Calculated properties

Compound & Space group & Theory & Remark & Open Fermi surface sheets as a percentage of total Fermi surface area [%] & Fraction of the total Fermi surface area in closed hole pockets [%] & Closed electron pocket share of the Fermi surface area [%] \\
\hline
orthorhombic ScGe$_2$ & Cmcm, #63 & r²SCAN & not checked against measurements & 78 & 20 & 1 \\